{"formula": "Sc2BiTe", "sg": "R-3m", "xc": "HSE06", "density of states within about 0.2 eV of the Fermi level [states/eV per atom]": 0.438, "mean Fermi velocity [10⁵ m/s]": 5.960}
{"formula": "Ba2MnO3", "sg": "C2/c", "case": "rubidium substituting for barium (RbBa) (site 2 of 2), 1 in 8", "xc": "HSE06", "remark": "not the ground state", "computed gap between filled and empty levels [eV]": 1.784, "net spin moment of the cell [μB]": 19, "largest spin moment on one atom [μB]": 4.121}